Q: What does r2SCAN+rVV10 give for wurtzite GaN with 25% Zn and 25% Ge on the cation sublattice (cell and ions relaxed to zero stress, single Ga<sub>24</sub>Zn<sub>12</sub>Ge<sub>12</sub>N<sub>48</sub> SQS cell)?
A: The mean Born effective charge of gallium at right angles to the c axis is 2.69 e, the mean Born dynamical charge of Ga along [0001] or [001] (c axis) is 2.81 e, the mean Born effective charge of zinc at right angles to the c axis is 1.92 e, the mean Born dynamical charge of Zn along [0001] or [001] (c axis) is 2.06 e, the mean Born effective charge of germanium at right angles to the c axis is 3.13 e and the mean Born dynamical charge of Ge along [0001] or [001] (c axis) is 3.27 e.